Simulation summary

Compound; Case; Functional; Remark; Segregation energy from the same sort of site in bulk CoSi2 (negative if bound) (most stable site) [eV]
interstitial C at the Σ9 (221)[1-10] symmetric tilt grain boundary in fluorite CoSi2; GB solute coverage = 0.79 atoms nm⁻²; r2SCAN meta-GGA; not checked against measurements; -0.90